Simulation summary

HSE06 on r2SCAN geometries run on 4H-SiC (P63mc) with Be on 2.78% of the C sites (1.3×10²¹ cm⁻³), periodic array of neutral dopants, site beside 4 Si (quasi-cubic), at the undoped r2SCAN lattice, site symmetry 3m, no spin-orbit coupling (remark: not checked against measurements; another form is close in energy, and other methods may prefer it; the valence band edge is ill-defined) finished: computed mean energy of the third-lowest minority-spin impurity band in the gap (above the valence band edge) = 2.07 eV, computed bottom of the third-lowest minority-spin impurity band in the gap (above the valence band edge) = 2.00 eV, computed top of the third-lowest minority-spin impurity band in the gap (above the valence band edge) = 2.26 eV, filling of the third-lowest minority-spin impurity band in the gap = 0.0 %, share on Be of the third-lowest minority-spin impurity band in the gap = 26 %, share on Be's neighbors of the third-lowest minority-spin impurity band in the gap = 31 %
DFT (r2SCAN) run on CaAl₂ (Fd3̄m, no. 227), aluminum vacancy defect next to an interstitial oxygen atom (remark: not checked against measurements) finished: defect formation energy relative to the lowest-energy O site at the Al-rich limit where a native defect becomes spontaneous = 1.51 eV, defect formation energy relative to the lowest-energy O site at the Ca-rich limit where a native defect becomes spontaneous = 0.37 eV, E_f − E_f,min for O sites at mid-range chemical potentials = 0.94 eV
LAK on r2SCAN geometries run on a-In-Zn-O (cation ratio In:Zn = 1:1), H atom (of a hydroxyl; nearest O at 1.009 and 1.62 Å; its O has Zn at 2.00 Å (which has 4 O), In at 2.20 Å (5 O), In at 2.22 Å (5 O)) at an O vacancy holding two H (charge +2; as one H on metal and a hydroxyl; the missing O was bonded to 2 In and 2 Zn; nearest metals Zn at 1.9 Å, In at 2.1 Å, Zn at 2.6 Å, In at 3.0 Å and In at 3.6 Å) (remark: such values missed their lab check, which had only other elements; a learned potential made the glass) finished: C_Q(²H) = 0.165 MHz, EFG tensor asymmetry = 0.02
ωB97M-V/SMD//B3LYP-D4 with no outer waters run on [Ru(C₅H₇O₂)(OH)₃(H₂O)](aq), octahedral, triplet, ligand bound by 2 carbonyl O; ligand, in any protonation state: acetylacetonate finished: lowest Wiberg bond order from Ru to the ligand's carbonyl O = 0.37, highest Wiberg bond order from Ru to the ligand's carbonyl O = 0.47, lowest Wiberg index between ruthenium and a hydroxo ligand = 0.65, largest Wiberg index between ruthenium and any coordinated OH⁻ = 0.69, ruthenium–water Wiberg bond order (WBO) = 0.28
LAK on r2SCAN geometries run on a-Ga-Zn-O (cation ratio Ga:Zn = 2:1), Ga atom (bonded to 4 O; 2.69 Å from the defect) at interstitial H (charge -1; as a hydroxyl; nearest metals Ga at 2.4 Å, Ga at 2.4 Å, Ga at 2.7 Å, Zn at 2.8 Å and Ga at 3.1 Å) (remark: such values missed their lab check; a learned potential made the glass; metals trap two of the electrons; includes a lasting rearrangement of the glass) finished: quadrupole interaction constant C_Q of the ⁷¹Ga nucleus = 9.3 MHz
PBEsol on HSE06 geometries run on monoclinic hafnium dioxide, interstitial lithium atom next to hafnium-site silicon, charge 0, spin 1/2, about C1 symmetry, nucleus: O with 1 Si at 1.64 Å and 2 Hf at 2.10 to 2.19 Å, 1.64 Å from the atom with the most spin (remark: this charge is never the stable one) finished: ¹⁷O Fermi contact term = -53.4 MHz, A_dip(¹⁷O) (A∥ = A_iso + 2A_dip) = -8.60 MHz, oxygen-17 quadrupole coupling constant (QCC) = -2.87 MHz, net spin within the atom's Voronoi cell = 0.053 electrons
BEEF-vdW on rescaled rev-vdW-DF2 geometries run on O migration toward the Al-terminated (110) face of Al₃Ta from below, 4.3 O/nm² adlayer (3/cell), weakest-bound atom, 2.15–5 Å deep → subsurface ≤ 2.15 Å deep, most stable site of each range, rest on the surface (remark: not checked against measurements; not the effective barrier, as the route passes a lower minimum that would trap the atom) finished: saddle-point energy relative to the initial site, ZPE not included = 0.36 eV
r2SCAN+rVV10 run on SiO₂(101) (α-cristobalite, OSiMe3: 2.4 nm⁻², OH: 2.4 nm⁻²), Si atom (bonded to 2 F, and to O of the surface) of intact adsorbed SiF2, coverage = 0.61/nm2 (remark: one of several forms of this termination; at best metastable, as a reacted form is lower) finished: shortest Si–F bond length = 1.62 angstrom, maximum bond distance r_max(Si–F) = 1.64 angstrom, Si–O bond length to the surface = 2.10 angstrom, vertical position with respect to the top non-H surface atom prior to adsorption = -1.6 angstrom
hybrid DFT (HSE06) run on ordered Hf₀.₅Zr₀.₅O₂ (P1̄, no. 2), hafnium-site manganese, ordered alloy (remark: less sure for a partly filled d or f shell; the host's gap may be too narrow; this method missed its lab check) finished: acceptor ionization energy (0/1-) = 1.88 eV, (0/1-) acceptor level below the conduction band = 3.57 eV, (1-/2-) double acceptor level above the valence band = 2.80 eV, (1-/2-) double acceptor level below the conduction band = 2.65 eV
RPBE ΔSCF on r2SCAN+rVV10 geometries run on bare (111)-oriented iridium surface, W atom (in F5W; bonded to 5 F, and to Ir of the surface) of the adsorbed product of the step WF6 → WF5* + F*, coverage = 0.98/nm2 (remark: not checked against measurements; the product may have lower forms; less sure for a transition metal in a compound) finished: E_B(W 4f7/2) + Φ(adsorbate-free surface) − E_B(W 4f7/2 of W bonded to 6 F in gas-phase WF₆) = -5.80 eV
r2SCAN+rVV10 run on α-In₂Se₃-type monolayer of In₂SSe₂ (Se-In-S-In-Se from the bottom), uniform ferroelectric switching at fixed lattice constants, starting fourfold metal down, sixfold metal up, s = path length over every atom (remark: not checked against measurements) finished: energy along the path relative to s = 0, at s = 0.3 Å = 4.9 meV per 5-atom cell, energy along the path relative to s = 0, at s = 0.6 Å = 16.9 meV per 5-atom cell, energy along the path relative to s = 0, at s = 0.9 Å = 32.2 meV per 5-atom cell, energy along the path relative to s = 0, at s = 1.21 Å = 44.8 meV per 5-atom cell, energy along the path relative to s = 0, at s = 1.52 Å = 52.8 meV per 5-atom cell, energy along the path relative to s = 0, at s = 1.86 Å = 54.0 meV per 5-atom cell
rev-vdW-DF2 run on the reaction CHCHCHCHCO* → CCHCHCHCO* + H* on Pt(111) (remark: this method missed its lab check) finished: E_a from the adsorbed reactant = 0.58 eV
HSE06-D3(BJ)//r2SCAN+rVV10 run on clean Ge(111)-2×2 adatom surface, reaction NH3(g) → NH2* + H* (dissociative adsorption; NH2 goes to the Ge adatom and H to the Ge rest atom) at an adatom and the nearest rest atom (bare Ge and bare Ge), surface cell area 1.66 nm² (remark: r2SCAN+rVV10 missed its lab check on barriers) finished: energy barrier measured from the adsorbed state = 0.95 eV, ΔE‡ measured from the infinitely separated reactants = 0.48 eV, E_a,rev = 1.01 eV
r2SCAN ΔSCF on r2SCAN+rVV10 geometries run on Si(111):H with a single H on every topmost Si atom, Cl atom (in ClOS; bonded to S) of reacted SOCl2 (split into ClOS (on Si) and Cl (on Si)), coverage = 0.87/nm2 (remark: not checked against measurements; other products may be lower; less sure, as electrons probably drifted into a level that the hole pulls down) finished: Cl 2p3/2 core-level shift (CLS) from the line of Cl bound to S in gas-phase SOCl₂ = -1.83 eV, final-state term of ΔBE(Cl 2p3/2) vs. gas-phase SOCl₂ (reference Cl bonded to S) = -1.45 eV
rev-vdW-DF2 run on adsorbate-free wurtzite-structure ZnO(101̄0), ordered monolayer of the phosphonic acid C11H25O4P (R-PO(OH)2 → RPO3H* + H*, R = 11-hydroxyundecyl, H* on a surface anion), areal density 2.98 nm⁻², 1-molecule supercell (remark: this kind of calculation missed its lab check; such changes were mostly too negative) finished: coating-induced vacuum level shift without band bending = -1.27 eV
r2SCAN molecular dynamics run on H-modified TiN(100) (11.2 H nm⁻² added to the bare surface), recoil ejection of TiH from the surface, one trajectory at 0 K in a 0.71 nm² cell, TiH recoiling as a unit along the outward normal with 8.857 eV, having 4 Ti-N and 1 Ti-H bonds to the surface and its Ti 2.67 Å under the highest atom finished: local moment μ(TiH) (within atomic spheres, t = 107.63 fs) = 2.05 Bohr magnetons, local moment μ(TiH) (within atomic spheres, t = 139.13 fs) = 2.11 Bohr magnetons, local moment μ(TiH) (within atomic spheres, t = 176.63 fs) = 2.11 Bohr magnetons, local moment μ(TiH) (within atomic spheres, t = 218.63 fs) = 2.10 Bohr magnetons
DFT (r2SCAN) run on amorphous In-Ga-Zn oxide (In:Ga:Zn = 5:1:6), In atom (bonded to 6 O; 2.81 Å from the defect) at interstitial H (charge +1; as a hydroxyl; nearest metals In at 2.6 Å, Zn at 2.7 Å, In at 2.8 Å, In at 2.8 Å and Ga at 2.9 Å) (remark: such values missed their lab check, which had only other elements; a learned potential made the glass) finished: ¹¹⁵In NMR quadrupolar coupling parameter C_Q = 150 MHz, EFG tensor asymmetry = 0.15
DFT (r2SCAN) run on indium(III) phosphide (InP) (F4̄3m, no. 216), ordered alloy formed by replacing 1 out of every 8 P atoms with Sb, charge-neutral In₈P₇Sb cell with F4̄3m symmetry, sheared on the (111) plane in the [112̄] direction, remaining stresses relaxed to zero finished: relative volume change at 35% shear strain = -5.0 %
HISS run on zinc-blende gallium(III) arsenide, interstitial carbon atom, M_tot = 2 μ_B at q = 0, M_tot = 1 μ_B at q = -1 (remark: the spin is unsure) finished: generalized coordinate change ΔQ, charge states 0/-1 = 6.13 amu^½ Å, ΔR_max between charge states 0 and -1 = 0.62 angstrom
HSE06 ΔSCF on r2SCAN+rVV10 geometries run on bare β-Ga2O3(010), surface O atom (bonded to N of the adsorbate; 2.0 Å above the adsorbate-free surface's top heavy atom) beside reacted NF3 (split into NO (with O from the slab, with no bond to the surface) and 3 × F (on Ga)), coverage 0.73 per nm² (remark: its lab check passed, but had no case like this; the surface is metastable, as it has a lower form; other products may be lower; less sure, as electrons probably drifted into a level that the hole pulls down) finished: O 1s BE (vs. E_vac of the adsorbate-free surface, one-point calibration to experiment) = 541.48 eV, O 1s CLS relative to the substrate component = 5.19 eV
r2SCAN on HSE06 geometries run on w-aluminum nitride, aluminum-site magnesium next to aluminum-site calcium, charge +1, spin 3/2, about Cs symmetry, nucleus: Al with 4 N at 1.86 to 1.90 Å, 5.24 Å from the atom with the most spin, mean of 2 alike (remark: a state with opposed spins is lower; the ground state is unsure) finished: e²qQ/h of ²⁷Al = 5.49 MHz, net spin within the atom's Voronoi cell = -0.006 electrons
DFT (r2SCAN) run on 3C-SiC crystal (F-43m) with 3.0×10²¹ beryllium atoms per cubic centimeter incorporated on 6.25% of its silicon sites, periodic array of neutral dopants, at the undoped r2SCAN lattice, a competing form, site symmetry 3m (remark: not checked against measurements) finished: energy relative to the preferred configuration with -43m site symmetry = 0.04 eV, average bond length around Be = 1.938 angstrom, min. NN distance of Be = 1.836 angstrom, longest bond distance from Be to its first coordination shell = 2.245 angstrom, distance of Be from the ideal lattice position = 0.21 angstrom, total magnetization per dopant atom = 0.88 Bohr magnetons
DD-RSH-CAM run on trigonal LN, niobium-site tin finished: tin displacement from the lattice site in the +3 charge state = 0.40 angstrom, d_min(Sn–O), q = +2 = 1.97 angstrom, tin displacement from the lattice site in the +2 charge state = 0.32 angstrom
r2SCAN+rVV10 run on a single Si adatom on Ru(10-10) (remark: this method missed its lab check on barriers; the slab's magnetism may be an artefact) finished: adatom migration barrier for hopping in the most favourable direction = 0.623 eV, hopping diffusion barrier E_hop along the next-easiest direction after the easiest = 1.323 eV